When CHCC* → CH* + C2* on Al-terminated RuAl(100) is calculated with harmonic transition-state theory on r2SCAN+rVV10//rev-vdW-DF2 (remark: the same calculation in rev-vdW-DF2 missed its lab check on barriers), the log10 of the forward rate constant in s⁻¹ (200 °C) is -5.9, the log10 of the forward rate constant in s⁻¹ (300 °C) is -2.6, the log10 of the forward rate constant in s⁻¹ (400 °C) is -0.2 and the log10 of the backward rate constant in s⁻¹ (300 °C, per site at unit coverages) is 2.5.

When a Si dangling bond (backed by three Si, a centre of the Pb family) near the interface of SiO₂ on (001) silicon (model 2) (1.2 Å into the Si from interface 2, total charge 0, reaction: Si-H + H′2 → Si-H′ + HH′) is calculated with HISS (remark: one path at one site in one model; the same calculation in HSE06 missed its lab check), the reverse barrier is 2.73 eV.

We ran r2SCAN on HSE06 geometries on the Va_In–W_In center in monoclinic indium gallium zinc oxide InGaZnO₄ (P2/m) (Ga and Zn ordered in rows, charge +1, spin 1/2, on the In site with 6 O at a mean 2.19 Å and the In site with 6 O at a mean 2.19 Å, about C1 symmetry, nucleus: Zn with 5 O at 1.97 to 2.20 Å, 2.02 Å from the atom with the most spin) (remark: the isotropic part lacks core polarization) and found that its isotropic ⁶⁷Zn hyperfine coupling a is -26.8 MHz and its axial ⁶⁷Zn hyperfine coupling b (A∥ = a + 2b) is 4.03 MHz.

We ran ωB97X-D3(BJ) on gaseous Bi(NMe2)⁺ (doublet, cation of: (dimethylamido)bismuth) and found that its Bi-N distance is 2.015 Å.